First-principles data

rev-vdW-DF2 gives the band of the Si-H stretch of SiH bonded to three Si (one mode per cell) at the reacting site after the step Si-H* + MoO2Cl2 → Si-MoO2Cl* + HCl on dimerized Si(100) slab (2×1 reconstruction, one terminal H per dimer atom) (cell area 1.2 nm²) (remark: the product may have lower forms) a ν̃_harm of 2114 cm⁻¹.